Calculated properties

| compound | symmetry | experiment | theory | result |
|---|---|---|---|---|
| AlGa2MnSe6 | C2/c | - | r2SCAN | plasma frequency 0.94 eV; rms Fermi velocity 1.98 ×10⁵ m/s; resistivity times mean free path 123 ×10⁻¹⁶ Ω m²; lowest plasma frequency 0.63 eV; highest plasma frequency 1.31 eV; resistivity times mean free path along best axis 69.7 ×10⁻¹⁶ Ω m² |
| Co7P4 | P-6m2 | - | r2SCAN | plasma frequency 1.76 eV; rms Fermi velocity 1.87 ×10⁵ m/s; resistivity times mean free path 33.9 ×10⁻¹⁶ Ω m²; lowest plasma frequency 1.67 eV; highest plasma frequency 1.93 eV; resistivity times mean free path along best axis 29.6 ×10⁻¹⁶ Ω m² |
| Sc2Au3In5 | Cmc21 | - | r2SCAN | plasma frequency 3.07 eV; rms Fermi velocity 4.93 ×10⁵ m/s; resistivity times mean free path 26.7 ×10⁻¹⁶ Ω m²; lowest plasma frequency 2.04 eV; highest plasma frequency 4.19 eV; resistivity times mean free path along best axis 14.2 ×10⁻¹⁶ Ω m² |
| Ir5Ta4Ti | P4/mmm | - | r2SCAN | plasma frequency 6.28 eV; rms Fermi velocity 5.85 ×10⁵ m/s; resistivity times mean free path 7.96 ×10⁻¹⁶ Ω m²; lowest plasma frequency 5.17 eV; highest plasma frequency 6.77 eV; resistivity times mean free path along best axis 6.76 ×10⁻¹⁶ Ω m² |
| CuNi4La2B4 | C2/m | - | r2SCAN | plasma frequency 2.30 eV; rms Fermi velocity 2.36 ×10⁵ m/s; resistivity times mean free path 24.5 ×10⁻¹⁶ Ω m²; lowest plasma frequency 1.97 eV; highest plasma frequency 2.46 eV; resistivity times mean free path along best axis 21.3 ×10⁻¹⁶ Ω m² |
| Ga2Zn2Ca | I4/mmm | - | r2SCAN | plasma frequency 6.84 eV; rms Fermi velocity 10.2 ×10⁵ m/s; resistivity times mean free path 11.0 ×10⁻¹⁶ Ω m²; lowest plasma frequency 6.15 eV; highest plasma frequency 7.16 eV; resistivity times mean free path along best axis 10.1 ×10⁻¹⁶ Ω m² |
| RuY3Se | P21/m | - | r2SCAN+rVV10 | plasma frequency 1.69 eV; rms Fermi velocity 2.03 ×10⁵ m/s; resistivity times mean free path 40.7 ×10⁻¹⁶ Ω m²; lowest plasma frequency 1.33 eV; highest plasma frequency 1.94 eV; resistivity times mean free path along best axis 33.0 ×10⁻¹⁶ Ω m² |
| La3NiGa3 | C2/m | - | r2SCAN | plasma frequency 2.16 eV; rms Fermi velocity 2.39 ×10⁵ m/s; resistivity times mean free path 27.5 ×10⁻¹⁶ Ω m²; lowest plasma frequency 1.93 eV; highest plasma frequency 2.27 eV; resistivity times mean free path along best axis 24.6 ×10⁻¹⁶ Ω m² |
| V4Ta2Ge3C3 | C2/c | - | r2SCAN | plasma frequency 3.42 eV; rms Fermi velocity 3.36 ×10⁵ m/s; resistivity times mean free path 15.9 ×10⁻¹⁶ Ω m²; lowest plasma frequency 2.88 eV; highest plasma frequency 3.67 eV; resistivity times mean free path along best axis 13.9 ×10⁻¹⁶ Ω m² |
| RuZr3Sc3Te2 | P-62m | - | r2SCAN | plasma frequency 2.56 eV; rms Fermi velocity 3.57 ×10⁵ m/s; resistivity times mean free path 28.7 ×10⁻¹⁶ Ω m²; lowest plasma frequency 1.35 eV; highest plasma frequency 4.01 eV; resistivity times mean free path along best axis 12.4 ×10⁻¹⁶ Ω m² |
| Mg3PdGa3 | C2/m | - | r2SCAN | plasma frequency 4.96 eV; rms Fermi velocity 8.28 ×10⁵ m/s; resistivity times mean free path 18.2 ×10⁻¹⁶ Ω m²; lowest plasma frequency 3.59 eV; highest plasma frequency 6.50 eV; resistivity times mean free path along best axis 12.0 ×10⁻¹⁶ Ω m² |
| CuCa3Si3 | C2/m | - | r2SCAN | plasma frequency 2.58 eV; rms Fermi velocity 4.81 ×10⁵ m/s; resistivity times mean free path 37.3 ×10⁻¹⁶ Ω m²; lowest plasma frequency 1.62 eV; highest plasma frequency 3.45 eV; resistivity times mean free path along best axis 22.2 ×10⁻¹⁶ Ω m² |
| LaMn2Ni3 | P6/mmm | - | r2SCAN | plasma frequency 4.17 eV; rms Fermi velocity 4.59 ×10⁵ m/s; resistivity times mean free path 13.8 ×10⁻¹⁶ Ω m²; lowest plasma frequency 3.73 eV; highest plasma frequency 4.94 eV; resistivity times mean free path along best axis 9.17 ×10⁻¹⁶ Ω m² |
| Cu3Se2S | Cc | - | r2SCAN | plasma frequency 4.91 eV; rms Fermi velocity 4.67 ×10⁵ m/s; resistivity times mean free path 10.2 ×10⁻¹⁶ Ω m²; lowest plasma frequency 4.83 eV; highest plasma frequency 5.04 eV; resistivity times mean free path along best axis 9.83 ×10⁻¹⁶ Ω m² |
| SnRuNiSc | F-43m | - | r2SCAN | plasma frequency 3.73 eV; rms Fermi velocity 4.83 ×10⁵ m/s; resistivity times mean free path 18.3 ×10⁻¹⁶ Ω m²; spin polarisation of current 91 % |
| MnTi5 | P4/mmm | - | r2SCAN | plasma frequency 2.96 eV; rms Fermi velocity 2.37 ×10⁵ m/s; resistivity times mean free path 14.4 ×10⁻¹⁶ Ω m²; lowest plasma frequency 2.22 eV; highest plasma frequency 3.26 eV; resistivity times mean free path along best axis 11.7 ×10⁻¹⁶ Ω m² |
| AgPd4W | Pmmm | - | r2SCAN | plasma frequency 5.21 eV; rms Fermi velocity 5.69 ×10⁵ m/s; resistivity times mean free path 10.9 ×10⁻¹⁶ Ω m²; lowest plasma frequency 3.90 eV; highest plasma frequency 6.64 eV; resistivity times mean free path along best axis 7.08 ×10⁻¹⁶ Ω m² |
| Ta4AuCo2Se12 | C2/m | - | r2SCAN+rVV10 | plasma frequency 1.84 eV; rms Fermi velocity 3.55 ×10⁵ m/s; resistivity times mean free path 55.4 ×10⁻¹⁶ Ω m²; lowest plasma frequency 0.83 eV; highest plasma frequency 2.89 eV; resistivity times mean free path along best axis 24.9 ×10⁻¹⁶ Ω m² |
| Pd12In3Sn | P4/mmm | - | r2SCAN | plasma frequency 4.22 eV; rms Fermi velocity 3.91 ×10⁵ m/s; resistivity times mean free path 12.7 ×10⁻¹⁶ Ω m²; lowest plasma frequency 3.89 eV; highest plasma frequency 4.38 eV; resistivity times mean free path along best axis 12.2 ×10⁻¹⁶ Ω m² |
| RhV2Ge | P21/m | - | r2SCAN | plasma frequency 3.21 eV; rms Fermi velocity 2.69 ×10⁵ m/s; resistivity times mean free path 14.5 ×10⁻¹⁶ Ω m²; lowest plasma frequency 2.77 eV; highest plasma frequency 3.63 eV; resistivity times mean free path along best axis 12.6 ×10⁻¹⁶ Ω m² |
| Y-123 (Cu3YBa2O7) | - | plasma energy 3.1 eV (300 K, optical reflectance and EELS) | r2SCAN | plasma frequency 2.26 eV; rms Fermi velocity 3.74 ×10⁵ m/s; resistivity times mean free path 37.3 ×10⁻¹⁶ Ω m²; lowest plasma frequency 0.48 eV; highest plasma frequency 3.39 eV; resistivity times mean free path along best axis 17.5 ×10⁻¹⁶ Ω m² |
| Ga2Pt4ZrSc | P-6m2 | - | r2SCAN | plasma frequency 4.45 eV; rms Fermi velocity 5.20 ×10⁵ m/s; resistivity times mean free path 14.3 ×10⁻¹⁶ Ω m²; lowest plasma frequency 2.94 eV; highest plasma frequency 5.04 eV; resistivity times mean free path along best axis 11.2 ×10⁻¹⁶ Ω m² |
| GaPd3Y2Ge4 | P-4m2 | - | r2SCAN | plasma frequency 4.10 eV; rms Fermi velocity 7.11 ×10⁵ m/s; resistivity times mean free path 21.6 ×10⁻¹⁶ Ω m²; lowest plasma frequency 2.26 eV; highest plasma frequency 4.76 eV; resistivity times mean free path along best axis 16.6 ×10⁻¹⁶ Ω m² |
| ordered Ba0.5Sr0.5 | P63/mmc | - | r2SCAN | plasma frequency 1.66 eV; rms Fermi velocity 2.96 ×10⁵ m/s; resistivity times mean free path 54.9 ×10⁻¹⁶ Ω m²; lowest plasma frequency 0.45 eV; highest plasma frequency 2.00 eV; resistivity times mean free path along best axis 37.7 ×10⁻¹⁶ Ω m² |